amorphous In-Ga-Zn-O (In:Ga:Zn = 10:1:1), In atom (bonded to 4 O; 3.67 Å from the defect) at an O vacancy holding one H (charge -1; as H on metal; the missing O was bonded to 4 In; nearest metals In at 1.7 Å, In at 1.9 Å, In at 2.2 Å, In at 3.1 Å and In at 3.7 Å) by r2SCAN meta-GGA (remark: such values missed their lab check, which had only other elements; a learned potential made the glass; it may ionize in a larger cell; metals trap two of the electrons, and in HSE06 such forms are almost never as stable as charge +1) -> quadrupole coupling C_Q of ¹¹⁵In 107 MHz, field-gradient asymmetry η 0.87
first transition state in the aqueous cleavage of the Si-O bond of Si(OH)F2-OSiH3 (a cluster model of SiO2) by acid hydrolysis with H3O⁺, 3 further explicit waters, etchant at 1 mol/L, associative path; at this point: Si-O forms by ωB97M-V/SMD//B3LYP-D4 -> Si-O Wiberg bond order (bond to the leaving group) 0.76, intrinsic atomic orbital charge on the central Si 2.03 e, intrinsic atomic orbital charge on the leaving O -1.02 e, Si-O Wiberg bond order (forming bond) 0.22
Ru(cyclo-CCHCHCHCHCH)* → Ru* + cyclo-CCHCHCHCHCH* on Ru(101̄1) by harmonic transition-state theory on RPBE//rev-vdW-DF2 -> log10 of the forward rate constant in s⁻¹ (200 °C) 7.6, log10 of the forward rate constant in s⁻¹ (300 °C) 8.6, log10 of the forward rate constant in s⁻¹ (400 °C) 9.3, log10 of the backward rate constant in s⁻¹ (300 °C, per site at unit coverages) 7.2
ZnSe (zinc selenide), Mg(Zn) defect by DD-RSH-CAM -> only stable charge 0.00 e
bare W(110), ZrCl4 adsorbed on a full inhibitor layer of aniline (bound by aniline → C6H6N* + ½ H2; 2.0 per nm²), 1.48 nm² cell, gas at 10 Pa by transition-state theory on optB88-vdW//r²SCAN+rVV10 (remark: not checked against measurements; the reference layer relaxed to a lower form; with estimated vibrations) -> log10 of the equilibrium fractional coverage by the intact molecule, ignoring reactions (250 °C) 0.0
Mg/Ta co-substituted Pca2₁ HfO₂ (Mg on 6.25% of cation sites, Ta on 12.5% of cation sites), 0 GPa, Hf₂₆Ta₄Mg₂O₆₄ quasirandom supercell, single configuration, single domain, 1-axis on the long axis, 3-axis on the polarization vector as defined from cubic fluorite by r2SCAN meta-GGA (remark: not checked against measurements) -> elastic constant C11 333 GPa, elastic constant C22 397 GPa, elastic constant C33 393 GPa, elastic constant C23 124 GPa, elastic constant C13 88 GPa, elastic constant C12 126 GPa
an isolated pair of neutral B and Ta atoms, lowest electronic state found, relative to the separate atoms by scalar-relativistic MP2 (remark: not checked against measurements; lacks spin-orbit coupling, which matters here; less sure, as one determinant describes the pair poorly) -> interaction energy (1.3 Å apart) 6.589 eV, interaction energy (1.4 Å apart) 2.447 eV
cubic strontium titanate (Pm3̄m), N(O) defect, Δμ_i = 0 for all elements, relative to the elemental phases by HSE06 hybrid DFT (remark: not checked against measurements) -> formation energy with Fermi level in mid gap 5.00 eV, most stable charge with Fermi level in mid gap -1 e, formation energy with Fermi level at valence band top (charge +3) 0.59 eV, formation energy with Fermi level at valence band top (charge +2) 1.72 eV, formation energy with Fermi level at valence band top (charge -1) 6.67 eV